Calculated properties

We ran r²SCAN on a Ga atom (bonded to 4 O; 3.22 Å from the defect) at an O vacancy (charge +2; the missing O was bonded to 1 In, 1 Ga and 1 Zn; nearest metals Zn at 2.4 Å, Ga at 2.8 Å, In at 2.9 Å, Ga at 3.1 Å and Ga at 3.2 Å) in amorphous 1:2:1 indium-gallium-zinc oxide (remark: such values missed their lab check; a learned potential made the glass) and found that its ⁷¹Ga C_Q is -13.9 MHz and its quadrupole asymmetry parameter η is 0.85.

When a Ga atom (bonded to 4 O at 1.84 to 1.87 Å) in a-In-Ga-O (cation ratio In:Ga = 1:5) (undefected host, quenched structure no. 4) is calculated with HSE06 on r2SCAN geometries (remark: such values missed their lab check; a learned potential made the glass), the ⁷¹Ga C_Q is -21.5 MHz.

When a Ga atom (bonded to 4 O at 1.83 to 1.89 Å) (the lower in coupling of 2 such) in amorphous 1:3:2 indium-gallium-zinc oxide (undefected host, quenched structure no. 8) is calculated with HSE06 on r2SCAN geometries (remark: such values missed their lab check; a learned potential made the glass), the ⁷¹Ga C_Q is -8.1 MHz.

We ran HSE06 on r2SCAN geometries on a Ga atom (bonded to 4 O; 2.68 Å from the defect) at an O vacancy (charge +2; the missing O was bonded to 2 In and 1 Ga; nearest metals In at 2.3 Å, Ga at 2.7 Å, In at 2.8 Å, Ga at 3.1 Å and Ga at 3.3 Å) in amorphous 1:4:1 indium-gallium-zinc oxide (remark: such values missed their lab check; a learned potential made the glass) and found that its ⁷¹Ga C_Q is 29.0 MHz.

When a Ga atom (bonded to 4 O; 3.12 Å from the defect) at an O vacancy holding one H (charge -1; as H on metal; the missing O was bonded to 2 Ga and 1 Zn; nearest metals Ga at 1.4 Å, Ga at 2.0 Å, Zn at 2.0 Å, Ga at 3.3 Å and Ga at 3.5 Å) in a-Ga-Zn-O (cation ratio Ga:Zn = 1:1) is calculated with HSE06 on r2SCAN geometries (remark: such values missed their lab check; a learned potential made the glass; metals trap two of the electrons; includes a lasting rearrangement of the glass), the ⁷¹Ga C_Q is 17.2 MHz.

When a Ga atom (bonded to 4 O; 2.66 Å from the defect) at interstitial H (charge -1; as H on metal; nearest metals Ga at 1.6 Å, Ga at 2.0 Å, Ga at 2.7 Å, Ga at 2.9 Å and Ga at 2.9 Å) in Ga₂O₃ in the amorphous state is calculated with LAK on r2SCAN geometries (remark: such values missed their lab check; a learned potential made the glass; usually not the lowest form at this charge), the ⁷¹Ga C_Q is 20.9 MHz.

We ran LAK on r2SCAN geometries on a Ga atom (bonded to 5 O; to 4 O without the defect; 2.42 Å from the defect) at interstitial H (charge -1; as a hydroxyl; nearest metals Ga at 2.4 Å, Ga at 2.5 Å, Ga at 2.6 Å, Ga at 2.8 Å and Zn at 3.0 Å) in a-Ga-Zn-O (cation ratio Ga:Zn = 2:1) (remark: such values missed their lab check; a learned potential made the glass; metals trap two of the electrons; includes a lasting rearrangement of the glass) and found that its ⁷¹Ga C_Q is 15.1 MHz.

We ran r²SCAN on a Ga atom (bonded to 4 O; 3.77 Å from the defect) at an O vacancy holding one H (charge +1; as H on metal; the missing O was bonded to 2 In and 1 Ga; nearest metals Ga at 1.8 Å, In at 2.2 Å, In at 2.3 Å, In at 3.6 Å and Ga at 3.7 Å) in amorphous 3:2:1 indium-gallium-zinc oxide (remark: such values missed their lab check; a learned potential made the glass) and found that its ⁷¹Ga C_Q is 6.2 MHz and its quadrupole asymmetry parameter η is 0.77.

We ran HSE06 on r2SCAN geometries on a Ga atom (bonded to 4 O; to 5 O without the defect; 3.54 Å from the defect) at interstitial H (charge -1; as H on metal; nearest metals Ga at 1.5 Å, Ga at 2.4 Å, Ga at 2.6 Å, Ga at 3.0 Å and Ga at 3.1 Å) in a-Ga-Zn-O (cation ratio Ga:Zn = 5:1) (remark: such values missed their lab check; a learned potential made the glass; usually not the lowest form at this charge) and found that its ⁷¹Ga C_Q is -24.7 MHz.

We ran r²SCAN on a Ga atom (bonded to 4 O at 1.83 to 1.88 Å) in a-In-Ga-O (cation ratio In:Ga = 1:2) (undefected host, quenched structure no. 6) (remark: such values missed their lab check; a learned potential made the glass) and found that its ⁷¹Ga C_Q is 26.5 MHz and its quadrupole asymmetry parameter η is 0.60.

We ran r²SCAN on a Ga atom (bonded to 5 O at 1.88 to 2.10 Å) in amorphous In-Ga-Zn oxide (In:Ga:Zn = 2:3:1) (defect-free, quenched sample 4) (remark: such values missed their lab check; a learned potential made the glass) and found that its ⁷¹Ga C_Q is 19.7 MHz and its quadrupole asymmetry parameter η is 0.50.